Simulation summary

According to r²SCAN, Pb2ScBiO6 (Fm-3m) has an E_f of -1.8 eV atom⁻¹. According to GGA-PBEsol, BaHfV2O8 (P-3m1) has an electron effective mass of 1.13 m_0.